DFT results

We ran GW (G₀W₀@PBE) on Ga4Te2SeS [P3m1] (-1.2% equibiaxial strain in (0001)) and found that its computed smallest direct gap is 0.909 eV.

When ordered Cd0.5Zn0.5Se [P-4m2] is calculated with PBEsol, the electron effective mass m* is 0.07 m₀.

When GeSSe [P-3m1] is calculated with LDA (VWN), the near-Fermi-level density of states (DOS, window half-width ≈ 0.2 eV) is 0.221 states/eV per atom.

When L21 MnRh2Ti is calculated with PBEsol (remark: without LO-TO splitting), the highest optical phonon frequency at Γ is 240 cm-1.

We ran PBEsol on beta-CoAl and found that its mean atomic volume is 11.3 Å^3/atom.

When cubic PbTiO3 (starting from the Pm-3m structure) is calculated with PBE, the ΔE_f is -2.25 eV/atom. In experiments on PbTiO3 (tetragonal, P4mm), the formation enthalpy is -1145.2 kJ/mol, or -2.3738 eV/atom (298 K).

We ran LDA on ordered Ga0.75Al0.25As [Amm2] (pressure: 8 GPa) and found that its computed bandgap is 1.18 eV. Measurements on Ga0.75Al0.25As (alloy, F-43m) find a band gap of 1.81 eV (film, 300 K, direct, reflectivity).

We ran PET-OMat-S (machine-learned potential) on W3SiC4 [P-43m] and found that its mean atomic volume is 12.4 Å^3/atom.

We ran GW (G₀W₀@LDA) on SnPtS4 [P3m1] (-0.8% equibiaxial strain in (0001)) and found that its computed bandgap is 1.31 eV.

When TaVMoO8 [Cm] (pressure: 2.5 GPa) is calculated with r²SCAN, the mean atomic volume is 13.1 Å^3/atom.

We ran rigid-ion Morse (force field) on ordered Mg0.5Zn0.5O [Cmmm] (initial structure: Cmmm, form 1) and found that its mean atomic volume is 12.4 Å^3/atom.

When GeS [R3m] is calculated with PBEsol, the elastic stiffness constant C33 is 57.86 GPa, the elastic stiffness constant C44 is 49.47 GPa, the isotropic Poisson ratio (VRH) is 0.208, the longitudinal wave speed c_L in a polycrystal is 4.795 km/s, the aggregate shear-wave velocity V_S is 2.910 km/s and the elastic Debye temperature θ_D is 352.9 K.

When a sheet of HfSnSe4 (on the lattice of TiSnSe4) is calculated with PBEsol, the mean distance to the closest neighbouring atom is 2.655 angstrom, the vertical distance between the top and bottom atoms is 3.264 angstrom and the mean distance d_avg of the 6 nearest atoms from the Hf site is 2.650 angstrom.

We ran PBEsol on Ba3SnS4 [Pm-3m] and found that its mean atomic volume is 30.2 Å^3/atom.

We ran RPBE on CSi2 [Cm] and found that its near-Fermi-level density of states (DOS, window half-width ≈ 0.4 eV) is 0.233 states/eV per atom.

We ran AM05 on BaCO3 [R32] and found that its computed smallest direct gap is 4.516 eV.